Within RPA+ on HSE06's orbitals, Cu migration by the interstitial mechanism in Sc2O3 (bixbyite, charge +2, unpaired electrons: 1) (remark: this method missed its lab check) is found to have an E_mig for diffusion in three dimensions of 0.78 eV.